DFT results

HSE06 run on m-hafnium dioxide, point defect Hf(i), total magnetic moment 1 μB for q = +3 and 0 μB for q = +2 (remark: such energies were too low in their lab check) finished: vertical emission energy if radiative (electron capture at charge +3) = 1.02 eV, vertical photoionization energy (electron release from charge +2) = 2.61 eV